r²SCAN+rVV10 with HSE06 band edges run on LaTlGeSe4 (Pbca, No. 61), vanadium incorporated on the germanium sublattice finished: zero-phonon transition energy for electron capture by the q = +1 defect = 1.11 eV, structural relaxation energy after a defect of charge +1 captures an electron = 0.31 eV, avg. phonon energy (e⁻ capture at q = +1) = 22 meV, lower bound on the electron–phonon coupling strength (Huang–Rhys S) for electron capture at defect charge +1 = 14.0, classical electron capture barrier ΔE_b (initial charge +1) = 0.52 eV, luminescence band maximum for radiative capture of an electron by the defect with charge +1 = 0.80 eV
r2SCAN run on Al2Ge2O7 (C2/c, No. 15), V_Ge^0, Ge-rich conditions finished: formation energy = 10.9 eV
r²SCAN with HSE06 band edges run on In2AuCuS4 (Fmm2, No. 42), V_In finished: N_unpaired (q = 0) = 1, N_unpaired (q = -2) = 1, N_unpaired (q = -3) = 0.00
r²SCAN with HSE06 band edges run on wurtzite-stannite ZnCu2GeS4, V_Cu, defect formation energy minimized over growth conditions finished: formation energy E_f of the defect with charge 0 for a Fermi level at the top of the valence band = 0.90 eV, formation energy E_f of the defect with charge -1 for a Fermi level at the top of the valence band = 0.99 eV
r²SCAN+rVV10 run on (1 0 0) TmO2H2Cl surface (P21/m, No. 11), O termination above H, from the bulk band edges (remark: 4f levels left out) finished: EA = 2.1 eV
r2SCAN run on (1 1 0) Ru4LaSb12 surface (Im-3, No. 204), Sb termination above 2 Sb and, on the other side, 2 Sb termination above Ru2Sb2 finished: averaged surface energy E_surf = 1.05 J/m2, tensile surface stress averaged over both faces and all in-plane directions = 0.2 N/m
HSE06 run on (1 0 1) Ga2SiTe surface (I-42d, No. 122), a half-occupied layer of Ga termination above Te, from the bulk band edges finished: E_vac − E_VBM = 4.9 eV
r²SCAN with HSE06 band edges run on Cu2SiSe3 (Cc, No. 9), V_Si, defect formation energy minimized over growth conditions (remark: further charges may be stable) finished: formation energy E_f of the defect with charge +1 for a Fermi level at the top of the valence band = 3.63 eV, formation energy E_f of the defect with charge 0 for a Fermi level at the top of the valence band = 2.81 eV
PBE0 run on hafnon (HfSiO4), (B_Si–Y_Hf) defect complex finished: charge-state transition level (−1/0) referenced to the VBM = 1.94 eV, charge-state transition level (−2/−1) referenced to the VBM = 2.00 eV
r2SCAN run on HoIr2 (Fd-3m), (311) surface, ending in half a plane of Ir over Ho finished: out-of-plane displacement of outer iridium atoms (positive away from the slab centre) = -0.34 angstrom
HSE06 run on (2 0 -1) RbSb2 surface (C2/m, No. 12), Sb termination above Sb and Rb, from the bulk band edges finished: E_vac − E_VBM = 4.8 eV
HSE06 run on zinc-blende Si0.5Ge0.5, (B_Si–V_Ge) defect complex, ordered alloy structure (remark: B_Si–v_Ge(0) can rearrange into a lower defect; B_Si–v_Ge(-1) can rearrange into a lower defect) finished: charge-state transition level (−1/0) referenced to the VBM = 0.47 eV, charge-state transition level (−1/0) under the CBM = 0.63 eV
r2SCAN run on AlB2-type MgB2 (P6/mmm, No. 191), dilute Ca_Mg finished: solution energy at the solubility limit = 2.03 eV, volume change = 7.4 Å³ per solute atom
r²SCAN+rVV10 run on (10-14) Sn4As3 surface (R-3m, No. 166), Sn termination above As finished: E_surf = 0.6 J/m2
r2SCAN run on (1 1 0) In2MgF4 surface (C2/c, No. 15), In termination above F finished: E_surf = 0.2 J/m2
r²SCAN+rVV10 run on Bi2OS2 (P4/nmm, No. 129), V_Bi^0, Bi-rich chemical potential, lattice site 2c, frac. coords. [0.25, 0.25, 0.63] finished: ΔE_f without atomic relaxation = 4.12 eV, net magnetic moment change Δμ = 1 Bohr magnetons
r²SCAN+rVV10 run on Au2CaF12 (P-4m2, No. 115) finished: electron affinity E_EA of the free-standing monolayer = 7.88 eV, geometric thickness of one layer (without vdW radii) = 7.08 angstrom, layer strain upon isolation from the bulk = -2.7 %, interlayer d-spacing of the bulk = 6.47 angstrom, minimum interatomic separation between neighbouring layers = 2.66 angstrom
HSE06 run on diamond (C), (Ge_C–Mg_C) defect complex finished: pairing energy (positive if bound) for E_F at the VBM = 1.92 eV, pairing energy (positive if bound) for E_F at midgap = 2.21 eV, pairing energy (positive if bound) for E_F at the CBM = -1.63 eV, pairing energy (positive if bound) for neutral defects = 2.76 eV
r²SCAN+rVV10 run on AgKSe (P4/nmm, No. 129) finished: distance to the convex hull = 8 meV per atom, E_coh per atom = 3.06 eV/atom, density = 4.93 g/cm^3; vs experiment: density 4.84 g/cm³ (PbFCl type, X-ray density, X-ray diffraction)
r²SCAN+rVV10 with HSE06 band edges run on HgCd2Se3 (Cc), Se vacancy, site 4a at 0.37 0.42 0.12, in the growth that favours it most (remark: further charges may be stable) finished: formation energy E_f of the defect with charge +2 for a Fermi level at the top of the valence band = 0.24 eV, formation energy E_f of the defect with charge 0 for a Fermi level at the top of the valence band = 1.57 eV
r2SCAN run on rock-salt MgO finished: calculated minimum direct energy gap = 5.69 eV; vs experiment: band gap 7.7 eV (rock salt)
r²SCAN+U run on (1 0 1) VMgO3 surface (Cmcm, No. 63), VMgO3 termination above VMgO3 finished: out-of-plane displacement of outer magnesium atoms (positive away from the slab centre) = -0.05 angstrom, out-of-plane displacement of outer vanadium atoms (positive away from the slab centre) = -0.11 angstrom
r²SCAN with HSE06 band edges run on DyNbO4 (I41/a), N on O's site (remark: further charges may be stable) finished: photoluminescence linewidth at 300 K for recombination of a conduction-band electron with the defect in charge state 0 = 0.69 eV
r2SCAN run on Ba3Ta3.75Nb1.25O15 (P4/mbm, No. 127), randomly substituted solid solution finished: E_f = -3.2 eV/atom